Simulation summary

## CaHf₃O₈Rb₂ in R3̄m, partner: Ru(0001)
a learned potential, on a structure that it relaxed and DFT didn't results
MLIP work of adhesion W_ad with Ru(0001) (MLIP-relaxed structure, no DFT relaxation): 0.15 J/m^2